Within hybrid DFT (HSE06), a Si atom (bonded to 3 Si at 2.39 to 2.44 Å; 0.0 Å from the defect's centre; 0.2 Å into the Si from the Si/SiO2 interface at the channel's upper face) at a Si dangling bond (backed by three Si) (charge -1; 0.2 Å into the Si from the Si/SiO2 interface at the channel's upper face) in a stack of HfO₂-on-SiO₂ dielectric stack on the (001) surface of silicon (remark: one small model of the interface) is found to have a ground-state Si partial charge from intrinsic atomic orbitals of -0.32 e.
Within r2SCAN+rVV10 with HSE06 band edges, the tungsten interstitial in 3R-InSe (remark: a lower state may be missing; an unsure finite-size correction) is found to have an E_ZPL (hole capture, initial charge +2) of 0.64 eV.
Within HSE06 ΔSCF on r2SCAN+rVV10 geometries, a surface Hf atom (bonded to 6 O, and to I of the adsorbate; 3.3 Å below the adsorbate-free surface's top heavy atom) beside intact adsorbed EtI on a-HfO₂ functionalized with OH at 6.7 groups/nm² (coverage = 0.84/nm2) (remark: its lab check passed, but had no case like this; one small patch, and a learned potential made the glass; its calibration, in a metal, may not carry over; less sure for a transition metal in a compound) is found to have a binding energy Eb of the hafnium 4f7/2 level with respect to the vacuum level of the surface without adsorbates (calibrated to one measured line) of 20.75 eV.
Within HSE06-D3(BJ)//r2SCAN+rVV10, the etch step (*O)4Si + HF(g) + H2O(g) → (*O)3SiF + *OH + H2O(g) (HF breaking the Si-O back bond, with H2O as the proton's relay) on bare α-quartz SiO2(0001), closed by siloxane bridges (simulation box with 1.44 nm² in-plane area) (remark: one edge is a state of the slab's back) is found to have a computed initial thin-slab band gap including surface states of 7.71 eV, a vacuum-aligned HOMO level of the starting slab of -9.71 eV and an E_LUMO (slab, before reaction, vs. vacuum) of -2.00 eV.
Within LAK on r2SCAN geometries, a Zn atom (bonded to 4 O; 3.88 Å from the defect) at interstitial H (charge +1; as a hydroxyl; nearest metals Zn at 2.3 Å, Zn at 2.3 Å, Zn at 2.6 Å, Zn at 2.6 Å and In at 2.8 Å) in amorphous InGaZnO₄ (a-InGaZnO₄) (remark: such values missed their lab check; a learned potential made the glass) is found to have a ⁶⁷Zn quadrupole coupling constant (C_Q) of 20.3 MHz.
Within r2SCAN + a Boltzmann size-effect model, LuPd₂Si₂ [I4/mmm, tetragonal] ((101)-oriented single crystal, current direction [010], completely diffuse boundary scattering at the surfaces) (remark: not checked against measurements; its bulk resistivity comes from a calculation that missed its lab check) is found to have a 295 K resistivity of a square nanowire, 5 nm × 5 nm cross-section of 57.6 μΩ-cm, a 295 K resistivity of a square nanowire, 10 nm × 10 nm cross-section of 39.5 μΩ-cm and a 295 K resistivity of a square nanowire, 20 nm × 20 nm cross-section of 30.5 μΩ-cm.
w-Al₀.₇₅Sc₀.₂₅N with mutually compensating cation and nitrogen vacancies (4.17% and 4.17% of the respective sublattices) (0 GPa, Al₃₄Sc₁₂N₄₆ quasirandom supercell, single configuration, one polar domain) was studied in r2SCAN+rVV10, where its stiffness matrix element C11 equals 289 GPa, its stiffness matrix element C12 equals 143 GPa, its stiffness matrix element C13 equals 110 GPa, its stiffness matrix element C33 equals 175 GPa and its stiffness matrix element C44 equals 98 GPa.
Within hybrid DFT (HSE06), an O vacancy near the interface of SiO2 on Si(001) under 1.5% biaxial compression (2.7 Å into the amorphous SiO2 from interface 1, at a site bonded to 2 Si, Fermi level at the VBM of Si, against O2 molecules) (remark: one site in one model; not checked against measurements) is found to have a ΔHf (q = 0) of 5.36 eV.